Computed values

## GeSi2N4 [Pm], bismuth substituting for germanium (Bi_Ge) (site 2 of 2), doped with 12.5% bismuth
HSE06@PBE results
computed widest gap near the Fermi level: 1.886 eV
computed gap between filled and empty levels: 1.273 eV
net spin moment of the cell: 1 μB
largest spin moment on one atom: 0.145 μB